r²SCAN run on chalcopyrite ZnGeAs2 (I-42d, No. 122) finished: theoretical bandgap = 0.58 eV; vs measured: band gap 1.15 eV (chalcopyrite, 300 K)